{"formula": "NaCl-type ThGe(100) grown on monoclinic tantalum diarsenide (10-1)", "xc": "r2SCAN+rVV10", "work of separation W_sep [J m-2]": 1.47, "shortest interatomic distance across the interface [angstrom]": 2.39, "work function of the film minus that of the substrate [eV]": -1.16}
{"formula": "cubic zinc selenide (100) grown on tetragonal praseodymium oxybromide (001)", "xc": "r2SCAN+rVV10", "work of separation W_sep [J m-2]": 0.44, "shortest interatomic distance across the interface [angstrom]": 2.88, "interface dipole potential [eV]": 0.29}
{"formula": "InAs1−xPx (x = 0.625)/In0.9375Al0.0625As0.25P0.75 interface (substrate: InP(001))", "xc": "HSE06 + SOC", "CBO (second layer − the first layer) [eV]": 0.144, "VBO (first layer − the second layer) [eV]": 0.125, "calculated bandgap of the first layer [eV]": 0.956, "calculated bandgap of the second layer [eV]": 1.225}
{"formula": "Ag(111) on ScPO4(100) (zircon structure)", "xc": "r2SCAN+rVV10", "remark": "this method failed a lab check: a work of adhesion's change between two substrates", "work of separation W_sep [J m-2]": 0.52, "work of adhesion (capped at twice the metal surface energy) [J m-2]": 0.52, "equilibrium contact angle [deg]": 125}
{"formula": "tetragonal pentamolybdenum trisilicide (100) grown on trigonal zirconium ditelluride (0001)", "xc": "r2SCAN+rVV10", "work of separation W_sep [J m-2]": 1.34, "shortest interatomic distance across the interface [angstrom]": 2.67, "work function of the film minus that of the substrate [eV]": -0.75}
{"formula": "Ti3Cu4 on diamond(001)", "xc": "DFT (r2SCAN)", "interfacial energy [J m-2]": 2.83}
{"formula": "cubic scandium nitride (100) grown on scheelite-type hafnium germanate (001)", "xc": "r2SCAN+rVV10", "work of separation W_sep [J m-2]": 1.08, "shortest interatomic distance across the interface [angstrom]": 1.96, "interface dipole potential [eV]": -1.17}
{"formula": "substitutional Ga on the Ge/Si site at the C49-TiSi2(010)/Si0.5Ge0.5(001) interface", "case": "sheet concentration of 0.81×10¹⁴ atoms/cm²", "xc": "DFT (r2SCAN)", "remark": "a nearly equal site gives another shift; an idealized interface; this method failed its lab check", "interfacial segregation energy relative to bulk Si0.5Ge0.5 [eV]": -0.66, "segregation energy from bulk C49-TiSi2 [eV]": -0.36}
{"formula": "crystalline MoV deposited on a-ZrO2, with 2 interfacial O atoms per nm²", "xc": "DFT (r2SCAN)", "remark": "a learned potential made the glass", "workfunction of the detached gate metal [eV]": 4.814, "unrelaxed W_sep [J m-2]": 3.184}
{"formula": "bilayer with antimony triiodide on top of In2Se3-tet", "xc": "r2SCAN+rVV10 with HSE06 band edges", "remark": "this method failed a lab check: barrier for holes", "VBO (bottom layer − the top layer) [eV]": 0.946}
{"formula": "monoclinic tantalum ditelluride (20-1)/cubic carbon(110) interface", "xc": "r2SCAN+rVV10 with HSE06 band edges", "remark": "this method failed a lab check: a barrier's change between two metals on one substrate", "barrier height Φ_Bn [eV]": 3.68, "barrier height Φ_Bp [eV]": 1.63}
{"formula": "rhombohedral bismuth ferrite (11-20) on a spinel magnesium orthogermanate (110) substrate", "xc": "r2SCAN+rVV10 with HSE06 band edges", "VBO (film − the substrate) [eV]": 1.25, "CBO (film − the substrate) [eV]": -0.62}
{"formula": "crystalline tungsten carbide deposited on a-HfO2, with 4.5 interfacial O atoms per nm²", "xc": "r2SCAN with HSE06 band edges", "remark": "a learned potential made the glass; doubtful", "barrier height Φ_Bp [eV]": 2.829}
{"formula": "cubic titanium nitride (100) grown on cubic gallium phosphide (110)", "xc": "r2SCAN+rVV10", "shortest interatomic distance across the interface [angstrom]": 2.63, "interface dipole potential [eV]": -1.65}
{"formula": "In in place of Ge or Si at the interface of Si on Si0.75Ge0.25(001)", "case": "1.66×10¹⁴ per cm²", "xc": "DFT (r2SCAN)", "remark": "the alloy is an ordered stand-in", "energy on the Si site in the first atomic layer of Si0.75Ge0.25 relative to the main interface site [eV]": 0.05, "energy of the substitutional solute deep inside the Si region, relative to the primary interface site [eV]": 0.16}
{"formula": "H as an interstitial at the interface of Pd(001) on GaN(0001)", "case": "1.42×10¹⁴ per cm²", "xc": "hybrid DFT (HSE06)", "remark": "the cell has a built-in field; a lone dopant may differ; an idealized interface; the same calculation in r2SCAN failed its lab check on Si and Ge", "Φ_Bn [eV]": 1.78, "p-type Schottky barrier height [eV]": 1.41}